First-principles data

hybrid DFT (HSE06) gives LaAc3O3(O2)3 in P-1 a calculated direct band gap of 5.05 eV, a calculated Eg (with SOC) of 4.92 eV, a density of 7.81 g/cc and an E_hull (compound itself excluded from the hull) of 57 meV atom⁻¹.